clean m-HfO2(-111), surface Hf atom (bonded to 6 O, and to Cl of the adsorbate; 1.3 Å below the adsorbate-free surface's top heavy atom) beside the adsorbed product of the step MoO2Cl2 → MoO2Cl* + Cl*, adsorbate coverage of 0.76 per nm² | PBEsol ΔSCF on r²SCAN+rVV10 geometries (remark: its lab check passed, but had no case like this; its calibration, in a metal, may not carry over; the product may have lower forms; less sure for a transition metal in a compound) | core-level Hf 4f7/2 binding energy (from the vacuum level of the adsorbate-free surface, calibrated to one measured line) 21.33 eV